Calculated properties

- amorphous Ga2O3, Ga atom (neighbours O at 1.85, 1.87, 1.89, 1.97 and 2.12 Å; nearest metal Ga at 3.00 Å; 4.21 Å from the defect) at an O vacancy holding one H (charge 0; as H on metal; the missing O was bonded to 2 Ga; nearest metals Ga at 1.2 Å, Ga at 2.2 Å, Ga at 3.2 Å, Ga at 3.5 Å and Ga at 3.5 Å): LAK on r2SCAN geometries (remark: not checked against measurements; a learned potential made the glass; the isotropic part lacks core polarization; this form is never the stable one in HSE06) isotropic hyperfine parameter for ⁶⁹Ga 20.8 MHz, principal value of A(⁶⁹Ga) with the smallest magnitude 19.4 MHz, principal ⁶⁹Ga hyperfine coupling constant of intermediate magnitude 19.9 MHz, largest-magnitude principal value of the ⁶⁹Ga hyperfine tensor 23.2 MHz
- amorphous Ga-Zn mixed oxide with a molar Ga-to-Zn ratio of 5:1, Ga atom (neighbours O at 1.81, 1.84 and 1.86 Å; nearest metal Ga at 2.73 Å; 1.86 Å from the defect) with the most spin in its sphere at an O vacancy holding one H (charge 0; as H on metal; the missing O was bonded to 2 Ga and 1 Zn; nearest metals Ga at 1.8 Å, Ga at 2.0 Å, Zn at 2.4 Å, Ga at 3.1 Å and Ga at 3.1 Å): r2SCAN meta-GGA (remark: not checked against measurements; a learned potential made the glass; this method's Ga and In couplings were 30 to 70% too small in two measured radicals; the isotropic part lacks core polarization; this form is never the stable one in HSE06) isotropic hyperfine parameter for ⁶⁹Ga 959 MHz, principal value of A(⁶⁹Ga) with the smallest magnitude 894 MHz, principal ⁶⁹Ga hyperfine coupling constant of intermediate magnitude 899 MHz, largest-magnitude principal value of the ⁶⁹Ga hyperfine tensor 1084 MHz
- amorphous Ga-Zn mixed oxide with a molar Ga-to-Zn ratio of 2:1, Ga atom (neighbours O at 1.85, 1.93, 1.93, 1.98 and 2.10 Å; nearest metal Ga at 2.83 Å; 5.07 Å from the defect) at an O vacancy holding one H (charge 0; as H on metal; the missing O was bonded to 2 Ga and 1 Zn; nearest metals Ga at 1.8 Å, Ga at 2.1 Å, Zn at 2.4 Å, Ga at 3.6 Å and Ga at 3.6 Å): LAK on r2SCAN geometries (remark: not checked against measurements; a learned potential made the glass; it may ionize in a larger cell; the isotropic part lacks core polarization; this form is never the stable one in HSE06) isotropic hyperfine parameter for ⁶⁹Ga 120 MHz, principal value of A(⁶⁹Ga) with the smallest magnitude 118 MHz, principal ⁶⁹Ga hyperfine coupling constant of intermediate magnitude 118 MHz, largest-magnitude principal value of the ⁶⁹Ga hyperfine tensor 124 MHz
- amorphous InGaZnO4 (a-InGaZnO4), Ga atom (neighbours O at 1.81, 1.84, 1.84 and 1.91 Å; nearest metal In at 2.93 Å; 2.99 Å from the defect) at interstitial H (charge 0; as H on metal; nearest metals Zn at 1.8 Å, Zn at 2.7 Å, Ga at 3.0 Å, Ga at 3.3 Å and Ga at 3.3 Å): LAK on r2SCAN geometries (remark: a learned potential made the glass; the isotropic part lacks core polarization; this form is never the stable one in HSE06) isotropic hyperfine parameter for ⁶⁹Ga -19.0 MHz, principal value of A(⁶⁹Ga) with the smallest magnitude -18.4 MHz, principal ⁶⁹Ga hyperfine coupling constant of intermediate magnitude -18.9 MHz, largest-magnitude principal value of the ⁶⁹Ga hyperfine tensor -19.5 MHz